Calculated properties

CH3CH2C(O)CHCCHCHCH* + O* → CH3CHC(O)CHCCHCHCH* + OH* step on the (0001) surface of Ru; rev-vdW-DF2 (remark: this method missed its lab check; the barrier may be too low, as DFT didn't follow the whole path); activation barrier from the separately adsorbed reactants 1.11 eV
cyclo[C(CC)CCH(O)CHCHCH]* + O* → cyclo[C(CC)CCH(O)CCHCH]* + OH* on Mo(111); optB88-vdW//rev-vdW-DF2 (remark: the same calculation in rev-vdW-DF2 missed its lab check); activation barrier from the separately adsorbed reactants 1.83 eV
reaction Rh(acac)* + H* → Rh* + Hacac* on Rh(211), Hacac: acetylacetone (enol), acac: acetylacetonate; r2SCAN+rVV10//rev-vdW-DF2 (remark: the same calculation in rev-vdW-DF2 missed its lab check; the saddle is only one stage's, and another may be higher; DFT didn't follow the whole path; the slab's lower magnetic state isn't used); activation barrier from the separately adsorbed reactants 1.16 eV